First-principles data

* AlB2-type manganese diboride (No. 191): OFR2 D(E) averaged from about 0.4 eV below to about 0.4 eV above EF 0.209 states/eV per atom, maximum atom-resolved spin moment 2.650 μ_B [experiment: ordered moment = 2.6 μB (for Mn, 77 K)]
* Cd1 Cu4 O6 Pb1 (No. 25), keeping the CaCdCu₄O₆ lattice: r²SCAN D(E) averaged from about 0.4 eV below to about 0.4 eV above EF 0.325 states/eV per atom
* Fe4B3 (C2/c): r²SCAN+rVV10 D(E) averaged from about 0.4 eV below to about 0.4 eV above EF 0.473 states/eV per atom, spin polarisation near the Fermi level -27.83 %, maximum atom-resolved spin moment 2.225 μ_B
* Ca2 In1 Ir1 Pd1 (No. 59), Pmmn-type order, 0% pairs of dissimilar atoms: PBEsol (remark: doubtful: the average over energy may be far from the value at the Fermi level itself, and can even change the other way) D(E) averaged from about 0.4 eV below to about 0.4 eV above EF 0.478 states/eV per atom
* CaCu4Sb12 (Im-3): PBEsol D(E) averaged from about 0.4 eV below to about 0.4 eV above EF 0.413 states/eV per atom
* YB₁₂ (yttrium dodecaboride) (No. 225): LDA D(E) averaged from about 0.4 eV below to about 0.4 eV above EF 0.077 states/eV per atom
* Al1 Mn2 Pd3 (No. 99), antiferromagnetic order between adjacent (001) planes: r²SCAN D(E) averaged from about 0.4 eV below to about 0.4 eV above EF 0.386 states/eV per atom, spin polarisation near the Fermi level 4.11 %, maximum atom-resolved spin moment 4.054 μ_B
* Ge1 Si1 Te2 Y4 (No. 74), Imma-type order, 62% pairs of dissimilar atoms: optB88-vdW D(E) averaged from about 0.4 eV below to about 0.4 eV above EF 0.297 states/eV per atom